Computed values

Within PBEsol (partly with r²SCAN force constants) + T-matrix, the point defect As(C) in diamond (carbon) (charge state +1) (remark: not checked against measurements; from a small supercell, whose images affect the defect strongly) is found to have a lowest-lying phonon scattering resonance frequency, phase-shift derived, sharp or broad of 9.0 THz.
Within PBEsol on HSE06 geometries, the Sr(Zr)–F(O) pair in monoclinic zirconia (P21/c) (charge 0, spin 1/2, on the O site with 3 Zr at a mean 2.09 Å, about C1 symmetry, nucleus: Sr with 1 F at 2.30 Å and 6 O at 2.32 to 2.48 Å, part of the defect, 2.38 Å from the atom with the most spin) (remark: this charge is never the stable one) is found to have a CQ(⁸⁷Sr) of -63.2 MHz and a net spin within the atom's Voronoi cell of 0.018 electrons.
gaseous GeClBr3 (name: tribromochlorogermane) was studied in binary-encounter-Bethe (BEB) theory on G0W0 levels//ωB97X-D3(BJ) (remark: not checked against measurements), where its electron-impact total ionization cross section (TICS) at 12 eV equals 0.415 Å², its electron-impact total ionization cross section (TICS) at 15 eV equals 3.35 Å², its electron-impact total ionization cross section (TICS) at 20 eV equals 8.26 Å², its electron-impact total ionization cross section (TICS) at 30 eV equals 14.3 Å², its electron-impact total ionization cross section (TICS) at 50 eV equals 18.3 Å² and its electron-impact total ionization cross section (TICS) at 70 eV equals 18.6 Å².
N on O's site next to N on O's site in alpha-quartz GeO2 (P3121) (charge -1, spin 1/2, about C1 symmetry, nucleus: O with 2 Ge at 1.72 to 1.79 Å, 5.78 Å from the atom with the most spin) was studied in DFT-HSE06 (remark: this charge is never the stable one), where its ¹⁷O HFC principal value Aii (lowest in magnitude) equals -5.75 MHz, its intermediate-magnitude principal value of the ¹⁷O hyperfine tensor equals -5.81 MHz, its largest-magnitude principal value of the ¹⁷O hyperfine tensor equals -8.39 MHz and its A_iso^core(¹⁷O) equals 0.53 MHz.
a 3-atom Mg cluster on Ta(110) (lowest form found, unreacted with the surface) was studied in DFT-PBEsol (remark: the same calculation in r2SCAN+rVV10 missed its lab check), where its energy released per atom when isolated adatoms aggregate into the cluster (positive if exothermic) equals -0.02 eV, its detachment energy of one atom to an isolated adatom equals -0.04 eV, its energy per metal atom referenced to the bulk phase of the metal equals -0.41 eV and its average binding energy per atom of the supported cluster, free-atom reference (positive = bound) equals 2.13 eV.
An S atom (in a molecule with no bond to the surface; bonded to H and C) of intact adsorbed PhSH on (0001) surface of ruthenium with every fcc hollow occupied by one hydrogen atom (surface coverage 0.99 nm⁻²) was studied in r²SCAN+rVV10, where its sulfur–hydrogen bond length equals 1.34 Å, its sulfur–carbon bond length equals 1.76 Å and its vertical position with respect to the top non-H surface atom prior to adsorption equals 3.6 Å.
Within DD-PBE0 on HSE06 geometries, the point defect Os(Si) in 4H-silicon carbide (4H polytype, charge +2, spin 1, on the quasi-cubic site of Si, about C3v symmetry, nucleus: Os with 4 C at 1.94 Å, part of the defect and with the most spin) (remark: transition-metal guests' couplings missed their lab check; the orbital term is left out, and may be large; the isotropic part lacks core polarization) is found to have a dipolar hyperfine coupling constant T of ¹⁸⁹Os (A∥ = A_iso + 2T) of 4.43 MHz.
Within HSE06 ΔSCF on r²SCAN+rVV10 geometries, an N atom (in a molecule with no bond to the surface; bonded to H, C and N; donating an H bond to O) of intact adsorbed 1,2,4-triazole on (OH + H)/Si(100)-(2×1) (one pair per dimer, all OH on one side of the row) (surface coverage 0.85 nm⁻²) (remark: the surface is metastable, as it has a lower form) is found to have a N 1s binding energy (referenced to the vacuum level of the adsorbate-free surface, calibrated to one measured line) of 405.95 eV.
Within G0W0@ωB97X-D3(BJ)//ωB97X-D3(BJ), gaseous Ni(OH)(iPr-amd) (name: (N,N'-diisopropylacetamidinato)(hydroxo)nickel) (remark: not checked against measurements) is found to have an ionization energy of occupied level 49, counted from the highest, degenerate levels grouped of 28.8 eV and an ionization energy of occupied level 50, counted from the highest, degenerate levels grouped of 29.1 eV.
Within r²SCAN+rVV10, the reaction O-H* + O-GeF3* → (O)2GeF2* + HF (later ligand exchange; following O-H* + GeF4 → O-GeF3* + HF; the grafted Ge is bonded to one O and one OH of the surface) on amorphous SiO2 with 4.1 OH per nm² (1.45 nm² cell) (remark: one patch of a glass that a learned potential made) is found to have a Bader charge on the reacting H atom in the transition state of 0.68 e, a Bader charge on the reacting O atom in the transition state of -1.45 e, a Bader charge on the reacting Ge atom in the transition state of 2.69 e and a Bader charge on the reacting F atom in the transition state of -0.71 e.
gas-phase cleavage of Fe(C6H6)(C4H6)⁺ into Fe(C4H6) and C6H6 with charge retention on C6H6 (ligand: butadiene) was studied in ωB97M-V//ωB97X-D3(BJ) (remark: not checked against measurements; the double hybrid and the other functionals disagree), where its ΔE_diss(0 K) equals 5.06 eV.
Within BEEF-vdW on rev-vdW-DF2 geometries, an ordered monolayer of the alcohol C8H18O (R-OH → RO* + H*, R = octyl, H* on a surface anion) on clean rutile TiO2(110) (1-molecule cell, 2.61 molecules/nm²) (remark: not checked against measurements; sensitive to the slab's thickness) is found to have a reaction energy per molecule relative to the uncoated surface and gas-phase molecules (negative = favorable) of -1.23 eV.
the reactant complex of the gas-phase oxidative addition TaHCp2 + N2H4 → TaH(NH2)2Cp2 (S = 1) was studied in ωB97X-D3(BJ), where its entropy minus the summed entropies of the isolated reactants, all at 1 bar and 298 K equals -130.6 J/(mol K), its net charge of the first reactant fragment from Hirshfeld population analysis equals 0.04 e and its α minus β electron population on the first reactant's atoms equals 1.96.
The band of the skeletal bend at N bonded to two C and two Mo (mixed with the Mo-N stretch of N bonded to two C and two Mo; the lower in wavenumber of 2 such; one mode per cell) at the reacting site after the step NMe2* → MeN=CH2* + H* (earlier: NMe2 is adsorbed alone) on bare molybdenum (110) substrate (in-plane cell area of 1.1 nm²) was studied in DFT-PBEsol (remark: not checked against measurements; the product may have lower forms), where its IR intensity per cell from the dynamic dipole normal to the surface equals 0.2 km/mol.
A Ta atom (bonded to 4 N) of intact adsorbed Ta(NtBu)(NEt2)3 on bare NiSi(010), in the setting Pnma, whose b is the shortest axis (coverage 0.44 per nm²) was studied in r²SCAN ΔSCF on r²SCAN+rVV10 geometries (remark: not checked against measurements; the thin slab distorts; the surface is metastable, as it has a lower form; less sure for a transition metal in a compound), where its core-level Ta 4f7/2 binding-energy shift (relative to Ta bonded to 4 N in gaseous Ta(NtBu)(NEt2)3, after adding the adsorbate-free surface's work function) equals 0.29 eV, its initial-state part of the Ta 4f7/2 shift (relative to Ta bonded to 4 N in gaseous Ta(NtBu)(NEt2)3, after adding the adsorbate-free surface's work function) equals 2.04 eV and its final-state (screening) part of the Ta 4f7/2 shift (relative to Ta bonded to 4 N in gaseous Ta(NtBu)(NEt2)3, after adding the adsorbate-free surface's work function) equals -1.75 eV.
Within HISS, the O(i)–Hf(In) pair in InGaZnO4 (IGZO) (P2/m) (with an ordered cation distribution, In sublattice site surrounded by 6 O at 2.19 Å on average, net spin moment 0 μB when the charge is +1 and 1 μB when it is 0, in a metastable geometry when it is +1) (remark: a lower electronic state was found; one charge is never the lowest (negative U); such barriers missed their lab check, and real ones can be far lower) is found to have a classical hole-capture energy barrier from the crossing of the configuration-coordinate curves, initial charge 0 of 0.00 eV.
gaseous AsH(iPr) (name: hydrido(isopropyl)arsenic) was studied in binary-encounter-Bethe (BEB) theory on Hartree-Fock orbitals with an ωB97M-V threshold (remark: this method missed its lab check), where its total electron-impact ionization cross section at the peak equals 12.5 Å².
Within RPBE//rev-vdW-DF2, CF3CHCHC(CF3)O on the θ-CuAl2(101) surface terminated by Al and Cu (remark: the same calculation in rev-vdW-DF2 missed its lab check on binding energies; the surface itself rearranges) is found to have a G_ads (harmonic), 10 Pa, 200 °C of 0.46 eV, a G_ads (harmonic), 10 Pa, 300 °C of 0.76 eV and a G_ads (harmonic), 10 Pa, 400 °C of 1.06 eV.
The reaction Si3H8(g) → SiH(SiH3)2* + H* (dissociative adsorption; SiH(SiH3)2 goes to the Ge atom and H to the Sn atom) at the two atoms of one dimer (bare Ge and bare Sn) on otherwise H-covered Ge(001)-2×1 (2.56 nm² cell) was studied in transition-state theory on HSE06-D3(BJ)//r²SCAN+rVV10 (remark: r2SCAN+rVV10 missed its lab check on barriers; a lower path may exist), where its log10 of the gas-surface reaction rate in s⁻¹ per free site at a reactant gas pressure of 1 Torr and 300 °C equals 0.4, its log10 of the gas-surface reaction rate in s⁻¹ per free site at a reactant gas pressure of 1 Torr and 400 °C equals 0.5, its log10 of the gas-surface reaction rate in s⁻¹ per free site at a reactant gas pressure of 1 Torr and 500 °C equals 0.6, its common logarithm of the rate constant in s⁻¹ for the adsorbed reactant to cross the barrier at 300 °C equals 5.4, its common logarithm of the rate constant in s⁻¹ for the adsorbed reactant to cross the barrier at 400 °C equals 6.5 and its common logarithm of the rate constant in s⁻¹ for the adsorbed reactant to cross the barrier at 500 °C equals 7.3.
Within r²SCAN ΔSCF on HSE06 geometries, a C atom (bonded to 4 Si at 1.87 to 1.89 Å; 4.9 Å from the defect's centre; 3.9 Å into the 4H-SiC from the interface at the Si face (0001) of 4H-SiC) at interstitial H (charge -1; 7.0 Å into the 4H-SiC from the interface at the C face (000-1) of 4H-SiC) in a stack of polar-face SiO2/4H-SiC interface model 3 (remark: atoms' shifts narrowly missed their lab check; one small model of the interface) is found to have a ΔEB(C 1s) relative to the mean EB inside the 4H-SiC without the defect of -0.40 eV.
The O(P)–Be(In) pair in InP (indium phosphide) (charge state +2, Cs symmetry) was studied in HSE06 at r²SCAN's lattice, where its Be–O bond length at the defect (64-site supercell, single k-point) equals 1.483 Å.
Hf in place of one Co atom 3.8 Å below the Co/Si-terminated CoSi2(110) surface (Hf relaxes off the site) was studied in BEEF-vdW on rescaled rev-vdW-DF2 geometries (remark: the same calculation in rev-vdW-DF2 missed its lab check on pure metals), where its E_f(Hf_Co) vs. solid Hf and FM bulk Co equals 2.17 eV.
Within BEEF-vdW on rev-vdW-DF2 geometries, an ordered monolayer of the thiol C10H5F17S (R-SH → RS* + ½ H2, R = 1H,1H,2H,2H-perfluorodecyl) on bare ZrN(100) (2.73 molecules per nm², 2 per cell) (remark: this kind of calculation missed its lab check; such changes were mostly too negative) is found to have an overlayer-induced change in work function ΔW of 1.08 eV.
Within transition-state theory on PBEsol, an isolated Bi adatom at the B-type step (triangular microfacet) on Pt(111) (remark: the same calculation in r2SCAN+rVV10 missed its lab check on barriers) is found to have a single-path hop rate of a step-attached adatom along the step foot at 25 °C of 94 s⁻¹, a single-path hop rate of a step-attached adatom along the step foot at 100 °C of 9900 s⁻¹, a single-path hop rate of a step-attached adatom along the step foot at 250 °C of 2e+06 s⁻¹ and a single-path hop rate of a step-attached adatom along the step foot at 400 °C of 3.8e+07 s⁻¹.
Within transition-state theory on HSE06-D3(BJ)//r²SCAN+rVV10, the reaction C3H8(g) → CH(CH3)2* + H* (dissociative adsorption; CH(CH3)2 goes to the Al atom and H to the N atom) at two bonded surface atoms (bare Al and bare N) on AlN(10-10) surface without adsorbates (A = 1.23 nm² per surface cell) (remark: r2SCAN+rVV10 missed its lab check on barriers) is found to have a log10 of the gas-surface reaction rate in s⁻¹ per free site at a reactant gas pressure of 1 Torr and 1100 °C of 1.5, a log10 of the gas-surface reaction rate in s⁻¹ per free site at a reactant gas pressure of 1 Torr and 1350 °C of 1.7, a log10 of the gas-surface reaction rate in s⁻¹ per free site at a reactant gas pressure of 1 Torr and 1600 °C of 1.8, a common logarithm of the rate constant in s⁻¹ for the adsorbed reactant to cross the barrier at 1100 °C of 9.9, a common logarithm of the rate constant in s⁻¹ for the adsorbed reactant to cross the barrier at 1350 °C of 10.4 and a common logarithm of the rate constant in s⁻¹ for the adsorbed reactant to cross the barrier at 1600 °C of 10.7.
the gas-phase dissociative electron attachment e⁻ + YCl2(OtBu) → YCl2 + OtBu⁻ was studied in B2GP-PLYP-D3(BJ)//ωB97X-D3(BJ) (remark: not checked against measurements), where its thermochemical onset at 0 K equals 3.38 eV.
ligand exchange between ReF6 and SiH3N(CH3)2 to give Re(N(CH3)2)F5 and SiH3F in the gas phase was studied in PW6B95-D3(BJ) on a saddle from the learned potential OrbMol-v2 (remark: not checked against measurements; DFT didn't confirm this saddle; strong spin-orbit coupling is left out), where its doublet transition-state energy without ZPE, relative to the free reactants equals -26.8 kJ/mol.
one added water molecule (whole or as two hydroxyls) in amorphous Ga-Zn oxide (Ga:Zn = 2:1) (mean over sites beside voids) was studied in DFT-r2SCAN (remark: a learned potential made the glass; not checked against measurements, and a related check on crystals missed), where its energy of the dissociated state (two OH groups) relative to the molecular state equals -0.21 eV.
Within HSE06 ΔSCF on r²SCAN+rVV10 geometries, an N atom (bonded to 2 C, and to Ga of the surface) of intact adsorbed Sn(NMe2)4 on pristine GaAs (110) facet (surface coverage 0.74 nm⁻²) (remark: not checked against measurements; partly dissociated, with a bond stretched by over 18%) is found to have a ΔBE(N 1s) relative to N bound to 2 C and Sn in TDMASn vapor of -0.39 eV.
Within r²SCAN with HSE06 band edges, the point defect Si(i) in A-lanthanum oxide (under the most favourable growth conditions for the dopant, Δμ_Si = -0.27 eV relative to the elemental phase) (remark: a lower state may be missing; an unsure finite-size correction; not checked against measurements) is found to have an energy of defect formation with the Fermi level at the gap centre of 0.09 eV.
Within RPBE//rev-vdW-DF2, the reaction HCOOH* → CHOH* + O* on Rh(211) precovered with 1.7 (EtCp) per nm² (1.78 nm² cell) (remark: any barrier to entering the layer is left out) is found to have a saddle-point energy with respect to the gaseous reactant of 0.86 eV.
Within DFT-r2SCAN, an O atom (bonded to 2 In and 1 Ga; 2.58 Å from the defect) at an O vacancy with one H 3.4 Å away (charge -1; as H on metal; the missing O was bonded to 3 In and 1 Ga; the metals nearest to the vacant site are In at 1.5 Å, In at 2.0 Å, Ga at 2.2 Å, In at 3.3 Å and Ga at 3.6 Å) in amorphous In-Ga oxide (In:Ga = 1:1) (remark: not checked against measurements; a learned potential made the glass; metals trap two of the electrons, and in HSE06 such forms are almost never as stable as charge +1; without the cell's charged background, about 0.2 eV higher per unit of positive charge; with the core hole its sign may differ) is found to have an initial-state chemical shift of the O 1s binding energy from its mean in the defect-free film of -0.04 eV and an O 1s binding energy shift in the initial-state approximation, relative to the same atom without the defect of 0.23 eV.